DFT results

a-InGaO (In:Ga = 1:1), O atom (neighbours Ga at 1.85 Å (which has 5 O), Ga at 1.97 Å (4 O), In at 2.17 Å (5 O), In at 2.54 Å (6 O); 2.48 Å from the defect) at an O vacancy holding two H (charge 0; as two H on metals; the missing O was bonded to 2 In and 2 Ga; nearest metals Ga at 2.2 Å, Ga at 2.2 Å, In at 2.3 Å, In at 2.8 Å and In at 3.4 Å); r2SCAN (remark: not checked against measurements; a learned potential made the glass; with the core hole its sign may differ); initial-state ΔBE(O 1s) vs. the O mean in the defect-free film: -0.55 eV; initial-state O 1s core-level binding energy shift relative to the same atom in the defect-free structure: -0.53 eV